Computed values

According to PET-OMAD-S (machine-learned potential), 4H-SiC in P63mc (started as P63mc) has a relative energy E_rel (reference: R3m structure) of 0.53 meV/atom.

At the PBEsol level, Mg2CdZnO4 in P4mm (-0.8% uniaxial deformation along [110]) shows a strain averaged over the two transverse directions of 0.294 %.

Measurements on Rb2Te (phase not stated) find a band gap of 3.3 eV. According to HSE06@PBE, Rb2Te in P63/mmc has a calculated energy gap of 2.5 eV.

At the optB86b-vdW level, TiZr2NbSi4 in Pmmm (remark: doubtful: it includes the strain energy of another functional's geometry) shows a heat of formation of -0.5 eV per atom.